Simulation summary

HSE06 hybrid DFT predicts that the (100) surface of Na2TiGeO5 [P4/nmm] (ending in half a plane of Na over O, from the bulk band edges) has an ionization potential of 6.90 eV.

HSE06 hybrid DFT predicts that the (100) surface of HoCuS2 [Pnma] (ending in S over Ho, from the bulk band edges) (remark: 4f levels left out) has an ionization potential of 6.28 eV.

r²SCAN with HSE06 band edges predicts that oxygen-site fluorine (F_O) in ordered BaZr0.5Ti0.5O3 [#225] (remark: further charges may be stable) has a transition level above valence band (+1/0) of 3.66 eV and a transition level below conduction band (+1/0) of 0.20 eV.

r²SCAN+rVV10 gives a random mixed crystal of Sn0.25Cd0.75S [#186] (remark: The cell didn't keep the structure that is given, since its atoms moved up to 2.0 Å from their sites and it was strained by 5%, so its values are those of a distorted form) a mean lengths of the given structures bonds (Cd–S) of 2.55 Å and a mean lengths of the given structures bonds (Sn–S) of 2.80 Å.

HSE06 hybrid DFT gives a silicon vacancy defect (Vac_Si) in La2Ti2SiO9 [#12] a transition level above valence band (0/-1) of 1.93 eV and a transition level below conduction band (0/-1) of 2.32 eV.

r²SCAN with HSE06 band edges predicts that interstitial K in K4Na2Si6O15 [C2/c] (in the growth that favours it most) (remark: further charges may be stable) has a formation energy with Fermi level at valence band top (charge +1) of -3.47 eV.

r2SCAN meta-GGA gives the FeB-type YPt(001) surface (top layer YPt, then YPt) a work function of 3.18 eV.

r²SCAN+U predicts that the Ca2CrHfO6(001) surface [#14] (top layer O, then 2 Ca, from the bulk band edges) has an electron affinity of 3.14 eV.

r2SCAN meta-GGA gives the (100) surface of Zr8Sn [I4/mmm] (ending in half a plane of Zr2Sn over 3 Zr) an outer atoms move out from slab middle (Zr) of -0.28 Å and an outer atoms move out from slab middle (Sn) of -0.07 Å.

r2SCAN meta-GGA gives a neutral oxygen vacancy defect (Vac_O) in scheelite-type HfGeO4 (oxygen-rich environment) a unrelaxed formation energy of 5.40 eV and a change of net moment of 0.0 μB.

r²SCAN with HSE06 band edges predicts that lithium on the gallium site (Li_Ga) in LiGaSi2O6 [#15] (remark: The perfect crystal gains by a distortion that a defect or a carrier set off in another calculation, so it is probably unstable at 0 K, and these numbers are for the undistorted form) has a transition level above valence band (-1/-2) of 2.04 eV and a transition level below conduction band (-1/-2) of 4.47 eV.

r²SCAN+rVV10 with HSE06 band edges gives silver on the indium site (Ag_In) in ordered AgInSe0.5S1.5 [#5] (remark: further charges may be stable) a transition level above valence band (-1/-2) of 1.13 eV and a transition level below conduction band (-1/-2) of 0.22 eV.

DD-RSH-CAM predicts that zinc-site iridium (Ir_Zn) in ZnInGaO4 [#160] (remark: further charges may be stable) has a zero phonon line (electron capture at charge +3) of 2.54 eV, a relaxation energy (electron capture at charge +3) of 1.24 eV, a mean phonon energy (electron capture at charge +3) of 80 meV, a lower bound on the Huang Rhys factor (electron capture at charge +3) of 15.5, a classical barrier to nonradiative capture (electron capture at charge +3) of 0.34 eV and an emission peak if radiative (electron capture at charge +3) of 1.29 eV.

r²SCAN with HSE06 band edges gives Se on S's site in RbBS3 [P21/c] (site 4e at 0.43 0.68 0.67, in the growth that favours it most) (remark: further charges may be stable) a formation energy with Fermi level in mid gap of 0.13 eV.

HSE06 hybrid DFT predicts that Ta migration by the interstitial mechanism in HfO2 (monoclinic, charge +2, unpaired electrons: 1) (remark: this method missed its lab check) has a migration barrier (along [1 0 1]) of 2.71 eV.

r²SCAN with HSE06 band edges gives titanium-site aluminum (Al_Ti) in La2ZnTiO6 [#14] (at the allowed chemical potentials that minimize its formation energy) a formation energy with Fermi level at valence band top (charge +1) of 1.25 eV and a formation energy with Fermi level at valence band top (charge -1) of 2.06 eV.

r²SCAN with HSE06 band edges gives cadmium-site indium (In_Cd) in Cu2CdSnSe3S [#8] (at the allowed chemical potentials that minimize its formation energy) a formation energy with Fermi level at valence band top (charge +1) of -0.30 eV and a formation energy with Fermi level at valence band top (charge 0) of 0.42 eV.

r2SCAN meta-GGA predicts that the Zr3C2O(10-1) surface [#12] (top layer Zr3C2O, then Zr3C2O) has a work function of 2.60 eV.

r²SCAN+rVV10 gives the (100) surface of K2SeBr6 [P4/mnc] (ending in half a plane of Br over half a plane of Br and K2SeBr2) a tensile surface stress averaged over directions of 0.1 N/m.

r2SCAN meta-GGA gives the EuNi5As3(010) surface [#63] (top layer 2 Ni, then Eu) a work function of 3.94 eV.

r2SCAN meta-GGA gives the Hf2Zr2C3(001) surface [#12] (top layer Zr, then C) an outer atoms move out from slab middle (Zr) of -0.13 Å.

r2SCAN meta-GGA predicts that the CuRhSiS4(101) surface [#74] (top layer a half-occupied layer of Si, then Cu, from the bulk band edges) has an electron affinity of 4.52 eV.

r2SCAN meta-GGA predicts that the TiSn2O4(110) surface [#135] (top layer Sn, then O) has a tensile surface stress averaged over directions of 0.1 N/m.

RPA+ on HSE06's orbitals gives copper hopping between interstitial positions in zinc-blende BN (+1 charge state) (remark: this method missed its lab check) a migration barrier (in all three dimensions) of 0.37 eV.

r2SCAN meta-GGA gives the Fe2Pd3Au(101) surface [#123] (top layer FePd, then PdAu) a tensile surface stress averaged over directions of 1.6 N/m.

r²SCAN+rVV10 with HSE06 band edges predicts that interstitial H in Na2PbI4 [Cmmm] (in the growth that favours it most) (remark: further charges may be stable) has a formation energy with Fermi level at valence band top (charge +1) of 0.65 eV and a formation energy with Fermi level at valence band top (charge -1) of 3.93 eV.

r²SCAN+rVV10 with HSE06 band edges gives an arsenic vacancy defect (Vac_As) in Ba3Si2As4 [#15] (8f site, fractional coordinates 0.24, 0.43, 0.25) (remark: further charges may be stable) an emission width at 300 K (electron capture at charge +3) of 0.43 eV.

HSE06 hybrid DFT predicts that C on O's site next to Ti on In's site in bixbyite In2O3 [Ia-3] (remark: the host may rearrange around C_O–Ti_In(+5); C_O–Ti_In(+5) may not be converged) has a net spin moment (charge +5) of 0 μB.

r²SCAN with HSE06 band edges predicts that oxygen-site nitrogen (N_O) in yavapaiite-type BaGe(PO4)2 [#12] (8j site at (0.02, 0.25, 0.32)) (remark: further charges may be stable) has a transition level above valence band (0/-1) of 2.72 eV and a transition level below conduction band (0/-1) of 3.82 eV.

HSE06 hybrid DFT predicts that a cadmium self-interstitial (Cd_i) in Cd2B2O5 [#2] (remark: further charges may be stable) has a transition level above valence band (+2/0) of 3.30 eV and a transition level below conduction band (+2/0) of 1.06 eV.

r2SCAN meta-GGA gives the Ru2FeAl(111) surface [#225] (top layer a half-occupied layer of Al, then Ru) a tensile surface stress averaged over directions of 2.7 N/m.

r²SCAN on a learned potential's paths predicts that Cu migration by the interstitial mechanism in Cu2O [Pn-3m] (charge: 1, path: the easiest) has a migration barrier of 0.42 eV.